According to DFT-r2SCAN, ScZr4N5 (I4/m) (temperature: 1800, phases: crystal) has a DFT-MD volume of the crystalline solid at 1800 K of 12.51 Å³/atom.